Relaxed structures from a DFT study of interstitial H at the As core of the Frank partial of vacancy type in GaAs (F-43m)

They can include metastable forms and reference structures, such as a clean host or a free molecule. Learned potentials proposed many of the starting structures, and made any amorphous part.

The defect in the dipole's cell (As308Ga308H, charge -2, net moment 1 μB), relaxed in r2SCAN:
617
Lattice="21.3215 -21.2769 -1.8854 20.0624 21.2769 1.9412 0 0 16.0337" pbc="T T T"
As 23.974 -11.879 0.047
Ga 26.295 -11.044 0.028
As 26.297 -8.584 0.031
Ga 21.703 -7.753 0.05
Ga 28.544 -7.612 0.008
As 33.071 -7.451 0.033
Ga 14.802 -7.372 0.047
Ga 7.858 -6.643 0.044
As 28.521 -5.203 0.021
As 14.824 -4.94 0.04
Ga 24.01 -4.542 0.039
As 7.901 -4.182 0.045
Ga 30.565 -3.872 0.032
As 35.283 -3.731 0.049
Ga 10.267 -3.648 0.029
Ga 3.363 -2.958 0.024
As 24.091 -2.107 0.039
Ga 29.54 -1.697 0.038
Ga 26.359 -1.232 0.023
As 3.524 -0.475 0.021
As 37.709 -0.353 0.047
As 19.107 -18.342 0.086
Ga 21.497 -17.583 0.089
As 21.586 -15.119 0.068
Ga 23.948 -14.345 0.057
Ga 16.947 -14.097 0.072
As 17.002 -11.632 0.064
Ga 19.349 -10.946 0.06
Ga 12.424 -10.374 0.058
As 19.38 -8.497 0.058
As 12.429 -7.914 0.052
Ga 35.272 -6.257 0.052
As 21.709 -5.309 0.051
Ga 17.172 -4.316 0.057
Ga 37.639 -2.849 0.054
As 17.202 -1.897 0.062
Ga 19.525 -1.172 0.055
Ga 8.282 0.217 0.062
Ga 12.719 -0.586 0.2
Ga 14.97 2.136 0.228
As 12.628 1.765 0.89
Ga 9.477 7.566 1.795
As 7.363 6.181 1.941
As 14.089 7.657 1.926
As 9.537 10.026 1.877
As 16.306 11.028 1.949
Ga 11.684 11.336 1.914
Ga 27.465 -14.296 2.039
As 27.478 -11.792 2.04
Ga 29.69 -10.625 2.017
As 22.846 -8.587 2.049
As 29.764 -8.162 2.031
Ga 25.157 -7.765 2.037
Ga 31.892 -6.782 2.042
As 25.157 -5.313 2.039
Ga 27.418 -4.383 2.024
As 31.896 -4.273 2.037
As 4.493 -3.843 2.036
Ga 6.878 -3.172 2.048
Ga 34.054 -2.932 2.046
As 27.729 -1.951 2.028
Ga 22.975 -1.248 2.042
As 34.067 -0.3 2.037
Ga 4.775 0.311 2.042
Ga 38.958 0.453 2.044
Ga 31.878 0.998 2.029
As 22.99 1.179 2.046
Ga 25.3 1.95 2.033
As 4.965 2.812 2.012
As 32.157 3.48 2.019
Ga 7.379 3.605 2.022
Ga 34.542 4.035 2.02
As 25.303 4.358 2.023
As 18.54 4.526 2.046
Ga 27.648 4.927 2.019
Ga 20.826 5.304 2.028
As 34.652 6.521 2.008
As 27.726 7.361 2.003
As 20.845 7.743 1.994
Ga 30.104 7.87 2.005
Ga 23.158 8.48 1.996
Ga 16.332 8.584 1.965
As 30.124 10.325 1.995
As 23.186 10.922 1.981
Ga 25.525 11.603 1.986
Ga 18.61 11.867 1.964
As 25.557 14.047 1.976
As 18.638 14.324 1.954
Ga 20.979 15.106 1.964
As 21.05 17.565 1.956
As 22.676 -18.409 2.101
Ga 17.938 -17.489 2.089
As 25.12 -15.152 2.068
As 18.064 -15.01 2.075
Ga 20.427 -14.278 2.073
As 20.483 -11.814 2.062
As 13.543 -11.323 2.053
Ga 22.821 -11.046 2.052
Ga 15.897 -10.708 2.065
As 15.917 -8.257 2.061
As 8.961 -7.57 2.053
Ga 18.265 -7.616 2.059
Ga 11.318 -6.981 2.064
As 18.286 -5.179 2.06
As 11.335 -4.518 2.092
Ga 20.602 -4.451 2.054
Ga 13.736 -4.114 2.067
As 20.667 -2.014 2.051
As 13.747 -1.72 2.126
Ga 16.105 -1.076 2.096
As 7.096 -0.658 2.081
As 16.263 1.319 2.104
Ga 18.525 2.096 2.068
Ga 13.992 5.261 2.13
As 11.57 4.748 2.528
As 12.75 1.502 3.401
As 10.851 6.882 3.674
Ga 12.895 8.28 3.911
As 12.891 10.715 3.925
As 15.148 14.252 3.943
As 17.505 17.601 3.947
As 19.976 20.876 3.937
Ga 26.281 -11.04 4.044
As 26.286 -8.579 4.046
As 12.456 -7.952 4.04
Ga 28.519 -7.58 4.027
As 33.076 -7.465 4.044
As 28.506 -5.181 4.037
Ga 24.014 -4.543 4.045
Ga 30.562 -3.87 4.039
As 35.281 -3.733 4.047
Ga 3.347 -2.964 4.033
As 24.093 -2.109 4.044
Ga 29.537 -1.695 4.022
Ga 26.362 -1.24 4.041
As 3.472 -0.48 4.013
As 37.707 -0.352 4.044
Ga 1.145 0.395 4
As 30.544 0.499 4.039
Ga 35.36 0.518 4.03
As 26.402 1.145 4.045
Ga 15.043 2.115 4.041
As 8.556 2.606 4.048
As 35.618 3.049 4.027
Ga 3.75 3.646 3.996
As 28.738 4.115 4.042
As 21.917 4.453 4.039
Ga 31.125 4.482 4.036
Ga 24.223 5.191 4.043
Ga 17.429 5.347 4.049
As 31.21 6.941 4.014
Ga 33.573 7.492 4.01
As 24.272 7.621 4.001
As 17.436 7.781 3.99
Ga 26.611 8.276 3.987
Ga 19.731 8.586 3.999
As 26.641 10.708 3.985
As 19.746 11.034 3.976
Ga 29.015 11.252 3.998
Ga 15.129 11.773 3.953
Ga 22.072 11.795 3.983
As 22.116 14.251 3.973
Ga 24.47 14.964 3.984
Ga 17.466 15.131 3.955
Ga 19.875 18.399 3.954
As 19.102 -18.342 4.099
Ga 21.491 -17.582 4.104
As 21.581 -15.118 4.082
Ga 23.94 -14.342 4.073
Ga 16.946 -14.105 4.076
As 23.964 -11.876 4.061
As 17.003 -11.64 4.065
Ga 19.35 -10.949 4.065
Ga 12.44 -10.398 4.054
As 19.382 -8.499 4.059
Ga 21.706 -7.756 4.054
Ga 14.817 -7.369 4.081
Ga 7.864 -6.638 4.059
Ga 35.273 -6.26 4.056
As 21.713 -5.311 4.053
As 14.842 -4.935 4.094
Ga 17.191 -4.326 4.076
As 7.902 -4.17 4.067
Ga 37.636 -2.849 4.06
As 17.257 -1.907 4.079
Ga 19.563 -1.167 4.061
As 19.566 1.265 4.097
Ga 21.863 2.019 4.052
As 15.169 4.509 4.093
Ga 10.272 -3.641 4.179
Ga 12.698 -0.783 4.158
Ga 8.242 0.099 4.168
Ga 11.033 3.102 4.253
As 10.347 -1.231 4.84
Ga 28.618 1.822 4.798
Ga 9.561 7.327 5.796
As 9.601 9.879 5.837
As 7.351 6.138 5.905
As 13.993 7.53 5.945
Ga 11.684 11.315 5.927
As 27.491 -11.807 6.036
Ga 29.719 -10.667 5.96
As 29.776 -8.187 6.006
Ga 31.893 -6.78 6.039
Ga 27.415 -4.375 6.045
As 31.895 -4.266 6.044
As 4.469 -3.852 6.043
As 27.744 -1.946 6.045
As 34.132 -0.331 6.047
Ga 4.66 0.329 6.032
Ga 31.941 0.876 6.039
Ga 25.229 1.911 6.04
As 4.95 2.814 6
As 32.156 3.415 6.028
Ga 7.382 3.585 6.027
Ga 34.528 4.025 6.028
As 25.345 4.34 6.028
Ga 27.674 5.059 6.025
Ga 20.808 5.292 6.044
As 34.65 6.511 6.014
As 27.711 7.457 6.011
As 20.857 7.734 5.999
Ga 30.106 7.886 6.014
Ga 16.246 8.518 5.985
Ga 23.168 8.481 6.004
As 30.133 10.336 6.005
As 23.189 10.922 5.989
As 16.281 10.982 5.964
Ga 25.533 11.586 5.996
Ga 18.588 11.844 5.976
As 25.564 14.037 5.99
As 18.624 14.307 5.964
Ga 20.966 15.095 5.973
As 21.036 17.557 5.964
As 22.685 -18.407 6.11
Ga 17.934 -17.487 6.1
As 25.136 -15.15 6.073
As 18.059 -15.006 6.086
Ga 20.421 -14.275 6.084
Ga 27.499 -14.318 6.05
As 20.478 -11.81 6.074
As 13.545 -11.333 6.064
Ga 22.815 -11.042 6.066
Ga 15.903 -10.733 6.072
As 22.842 -8.582 6.062
As 15.934 -8.292 6.067
Ga 25.152 -7.759 6.051
As 8.975 -7.575 6.063
Ga 18.275 -7.631 6.068
Ga 11.361 -7.093 6.064
As 25.153 -5.307 6.052
As 18.301 -5.198 6.07
As 11.41 -4.668 6.08
Ga 20.611 -4.463 6.062
Ga 13.743 -4.006 6.099
Ga 6.841 -3.171 6.071
Ga 34.072 -2.948 6.053
As 20.676 -2.029 6.063
Ga 22.977 -1.259 6.052
Ga 16.193 -1.035 6.091
As 6.916 -0.647 6.095
Ga 38.945 0.454 6.055
As 22.95 1.168 6.052
As 16.057 1.369 6.145
Ga 18.388 2.107 6.085
As 18.509 4.535 6.073
Ga 13.891 5.081 6.079
As 13.842 -1.561 6.165
As 12.111 3.437 6.385
Ga 28.618 1.823 7.273
As 10.369 -1.206 7.403
As 10.707 6.86 7.85
Ga 12.82 8.208 7.939
As 12.874 10.67 7.937
Ga 26.294 -11.042 8.046
As 26.294 -8.582 8.049
Ga 28.542 -7.611 8.025
As 28.519 -5.202 8.039
Ga 10.292 -3.636 8.004
Ga 3.342 -2.959 8.044
Ga 26.359 -1.232 8.041
As 3.45 -0.474 8.039
Ga 8.294 0.17 8.015
Ga 1.134 0.397 8.021
As 30.543 0.5 8.037
As 26.402 1.15 8.035
As 8.589 2.797 8.048
As 35.616 3.05 8.035
Ga 3.769 3.649 8.005
As 28.736 4.119 8.012
As 21.926 4.451 8.041
Ga 31.124 4.481 8.016
Ga 24.229 5.19 8.016
As 31.211 6.938 8.015
Ga 33.574 7.486 8.016
As 24.271 7.621 8.013
As 17.446 7.78 7.984
Ga 26.61 8.273 8.032
Ga 19.739 8.583 7.993
As 26.64 10.705 8.011
As 19.748 11.031 7.981
Ga 29.013 11.249 8.01
Ga 15.105 11.762 7.958
Ga 22.072 11.792 7.99
As 15.139 14.249 7.952
As 22.11 14.245 7.98
Ga 24.461 14.958 7.988
Ga 17.458 15.129 7.963
As 17.498 17.601 7.954
Ga 19.868 18.401 7.964
As 19.966 20.879 7.95
As 19.104 -18.341 8.105
Ga 21.493 -17.581 8.109
As 21.584 -15.117 8.087
Ga 23.946 -14.342 8.078
Ga 16.947 -14.099 8.092
As 23.972 -11.877 8.066
As 17.002 -11.634 8.085
Ga 19.349 -10.947 8.08
Ga 12.438 -10.426 8.076
As 19.381 -8.497 8.079
As 12.463 -7.987 8.071
Ga 21.703 -7.753 8.069
As 33.07 -7.452 8.05
Ga 14.822 -7.394 8.064
Ga 7.869 -6.633 8.065
Ga 35.271 -6.258 8.069
As 21.71 -5.308 8.071
As 14.861 -4.967 8.064
Ga 24.01 -4.541 8.058
Ga 17.2 -4.331 8.074
As 7.917 -4.167 8.063
Ga 30.564 -3.872 8.05
As 35.281 -3.731 8.066
Ga 37.636 -2.849 8.072
As 24.092 -2.107 8.06
As 17.274 -1.914 8.087
Ga 29.539 -1.697 8.055
Ga 19.575 -1.174 8.075
As 37.708 -0.352 8.067
Ga 35.361 0.518 8.062
As 19.575 1.258 8.055
Ga 21.869 2.017 8.056
As 15.112 4.519 8.119
Ga 17.384 5.348 8.082
Ga 12.69 -0.61 8.162
Ga 14.947 2.114 8.246
Ga 10.712 4.348 8.157
As 12.604 1.732 8.919
Ga 9.475 7.563 9.809
As 14.089 7.657 9.94
As 9.536 10.024 9.893
Ga 11.683 11.336 9.931
Ga 29.69 -10.625 10.033
As 29.764 -8.162 10.047
Ga 11.337 -7.022 10.041
As 11.36 -4.587 10.035
Ga 27.417 -4.382 10.043
As 4.49 -3.843 10.043
As 27.728 -1.951 10.047
As 7.04 -0.642 10.037
Ga 4.747 0.312 10.015
Ga 31.878 0.998 10.047
As 4.962 2.813 10.021
As 32.158 3.479 10.037
Ga 7.389 3.59 10.04
Ga 34.542 4.034 10.039
As 25.302 4.356 10.04
Ga 27.647 4.924 10.036
Ga 20.826 5.305 10.043
As 7.364 6.173 9.954
As 34.652 6.52 10.028
As 27.724 7.356 10.02
As 20.846 7.744 10.011
Ga 30.102 7.863 10.022
Ga 23.159 8.481 10.013
Ga 16.331 8.584 9.981
As 30.126 10.316 10.013
As 23.187 10.923 9.998
As 16.305 11.027 9.966
Ga 25.527 11.606 10.004
Ga 18.608 11.865 9.981
As 25.565 14.051 9.994
As 18.633 14.321 9.97
Ga 20.972 15.102 9.981
As 21.035 17.561 9.972
As 22.682 -18.41 10.117
Ga 17.938 -17.489 10.109
As 25.124 -15.155 10.085
As 18.064 -15.01 10.095
Ga 20.427 -14.277 10.093
Ga 27.469 -14.3 10.053
As 20.482 -11.813 10.083
As 27.479 -11.794 10.056
As 13.546 -11.332 10.087
Ga 22.82 -11.046 10.072
Ga 15.898 -10.71 10.088
As 22.845 -8.587 10.07
As 15.92 -8.26 10.091
Ga 25.156 -7.764 10.056
As 8.967 -7.574 10.068
Ga 18.267 -7.617 10.083
Ga 31.892 -6.782 10.059
As 25.155 -5.312 10.059
As 18.29 -5.181 10.091
Ga 20.604 -4.452 10.078
As 31.896 -4.273 10.054
Ga 13.742 -4.116 10.064
Ga 6.872 -3.152 10.059
Ga 34.054 -2.931 10.064
As 20.676 -2.015 10.087
As 13.791 -1.725 10.077
Ga 22.981 -1.249 10.069
Ga 16.13 -1.085 10.08
As 34.068 -0.299 10.057
Ga 38.954 0.454 10.07
As 22.99 1.179 10.063
As 16.268 1.314 10.113
Ga 25.3 1.948 10.05
Ga 18.525 2.096 10.079
As 18.541 4.527 10.062
Ga 13.991 5.26 10.144
As 11.573 4.746 10.547
As 10.318 -1.245 11.305
As 12.778 1.503 11.425
As 10.851 6.881 11.687
Ga 12.895 8.279 11.925
As 12.891 10.714 11.941
Ga 28.52 -7.58 12.044
Ga 10.246 -3.552 12.001
Ga 3.357 -2.96 12.044
Ga 29.538 -1.695 12.038
Ga 12.582 -0.822 12.029
As 3.502 -0.478 12.03
Ga 1.168 0.392 12.025
Ga 15.054 2.125 12.049
As 35.618 3.051 12.047
Ga 3.757 3.641 12.009
As 31.21 6.939 12.032
Ga 33.574 7.487 12.035
As 24.27 7.62 12.018
As 17.439 7.786 12.006
Ga 26.609 8.274 12.003
Ga 19.733 8.588 12.016
As 26.639 10.705 12.001
As 19.747 11.036 11.993
Ga 29.012 11.252 12.012
Ga 15.129 11.773 11.969
Ga 22.072 11.796 12
As 15.147 14.252 11.96
As 22.115 14.25 11.988
Ga 24.467 14.967 11.996
Ga 17.464 15.131 11.973
As 17.502 17.6 11.965
Ga 19.871 18.4 11.974
As 19.969 20.877 11.97
As 19.108 -18.342 12.116
Ga 21.498 -17.586 12.12
As 21.584 -15.121 12.1
Ga 23.944 -14.346 12.09
Ga 16.945 -14.103 12.097
As 23.966 -11.879 12.079
As 17.001 -11.637 12.089
Ga 26.283 -11.042 12.06
Ga 19.348 -10.947 12.087
Ga 12.435 -10.381 12.081
As 26.287 -8.58 12.063
As 19.38 -8.498 12.085
As 12.443 -7.931 12.064
Ga 21.704 -7.755 12.075
As 33.077 -7.465 12.06
Ga 14.805 -7.354 12.1
Ga 7.858 -6.632 12.07
Ga 35.274 -6.26 12.074
As 21.711 -5.31 12.078
As 28.507 -5.182 12.054
As 14.821 -4.918 12.117
Ga 24.012 -4.543 12.066
Ga 17.172 -4.318 12.096
As 7.896 -4.173 12.069
Ga 30.563 -3.87 12.056
As 35.282 -3.733 12.065
Ga 37.638 -2.849 12.079
As 24.092 -2.109 12.072
As 17.228 -1.9 12.102
Ga 19.541 -1.166 12.087
Ga 26.362 -1.24 12.063
As 37.709 -0.351 12.07
Ga 8.356 0.043 12.059
As 30.543 0.5 12.056
Ga 35.361 0.519 12.052
As 26.4 1.144 12.064
As 19.562 1.266 12.111
Ga 21.86 2.017 12.068
As 8.566 2.584 12.052
As 28.737 4.114 12.06
As 15.177 4.517 12.105
As 21.915 4.452 12.055
Ga 31.124 4.481 12.054
Ga 24.221 5.19 12.06
Ga 17.434 5.353 12.065
Ga 11.038 3.085 12.258
Ga 28.616 1.822 12.816
Ga 9.562 7.327 13.808
As 7.357 6.133 13.919
As 9.602 9.879 13.853
Ga 11.685 11.314 13.943
Ga 29.721 -10.667 13.976
As 29.778 -8.188 14.022
As 11.337 -4.543 14.032
Ga 4.76 0.307 14.031
As 4.969 2.804 14.01
As 32.155 3.416 14.046
Ga 7.393 3.576 14.022
Ga 34.527 4.026 14.049
As 25.343 4.34 14.046
Ga 27.672 5.06 14.041
As 34.649 6.514 14.04
As 13.993 7.53 13.961
As 27.711 7.457 14.028
As 20.856 7.733 14.016
Ga 30.106 7.889 14.03
Ga 16.246 8.519 14.001
Ga 23.167 8.48 14.02
As 30.132 10.34 14.021
As 23.187 10.92 14.006
As 16.281 10.983 13.981
Ga 25.53 11.586 14.01
Ga 18.589 11.846 13.993
As 25.561 14.035 13.999
As 18.626 14.309 13.981
Ga 20.968 15.097 13.989
As 21.043 17.559 13.98
As 22.697 -18.41 14.126
Ga 17.937 -17.488 14.116
As 25.143 -15.158 14.089
As 18.061 -15.008 14.103
Ga 20.423 -14.276 14.1
Ga 27.503 -14.32 14.062
As 20.48 -11.812 14.091
As 27.494 -11.809 14.052
As 13.537 -11.313 14.09
Ga 22.817 -11.043 14.082
Ga 15.897 -10.721 14.091
As 22.844 -8.584 14.079
As 15.921 -8.277 14.088
Ga 25.154 -7.76 14.067
As 8.969 -7.564 14.074
Ga 18.265 -7.622 14.089
Ga 11.335 -6.991 14.061
Ga 31.894 -6.78 14.056
As 25.156 -5.309 14.07
As 18.285 -5.189 14.092
Ga 20.599 -4.46 14.082
Ga 27.416 -4.375 14.062
As 31.896 -4.267 14.061
Ga 13.691 -3.968 14.11
As 4.488 -3.844 14.055
Ga 6.868 -3.162 14.076
Ga 34.072 -2.949 14.07
As 20.655 -2.025 14.088
As 27.747 -1.947 14.063
As 13.708 -1.521 14.132
Ga 22.962 -1.259 14.074
Ga 16.09 -1.029 14.087
As 7.054 -0.648 14.079
As 34.13 -0.332 14.065
Ga 38.958 0.453 14.076
Ga 31.939 0.877 14.056
As 22.945 1.168 14.069
Ga 25.226 1.91 14.057
Ga 18.383 2.105 14.1
As 18.509 4.534 14.089
Ga 13.897 5.079 14.092
Ga 20.807 5.29 14.061
As 16.051 1.376 14.157
H 10.381 -1.153 14.351
As 12.112 3.439 14.398
Ga 28.617 1.824 15.291
As 10.359 -1.188 15.867
As 10.706 6.865 15.867
Ga 1.181 0.392 16.038
Ga 3.781 3.638 16.015
As 28.736 4.121 16.028
Ga 31.124 4.484 16.033
Ga 24.228 5.19 16.033
As 31.21 6.942 16.032
Ga 33.57 7.499 16.038
As 24.271 7.621 16.03
As 17.45 7.787 16.001
Ga 12.822 8.209 15.956
Ga 26.611 8.277 16.048
Ga 19.742 8.588 16.01
As 12.875 10.67 15.954
As 26.641 10.71 16.026
As 19.75 11.035 15.998
Ga 29.015 11.259 16.024
Ga 15.107 11.764 15.975
Ga 22.075 11.796 16.006
As 15.142 14.25 15.969
As 22.116 14.251 15.995
Ga 24.468 14.965 15.998
Ga 17.461 15.131 15.981
As 17.505 17.602 15.972
Ga 19.878 18.401 15.982
As 19.987 20.878 15.975
As 30.541 0.5 16.054
Ga 35.361 0.518 16.077
As 26.401 1.151 16.051
As 19.567 1.259 16.073
Ga 21.863 2.015 16.074
As 8.585 2.816 16.07
As 35.618 3.049 16.053
As 15.12 4.537 16.136
As 21.924 4.45 16.059
Ga 17.392 5.357 16.098
Ga 10.717 4.358 16.168
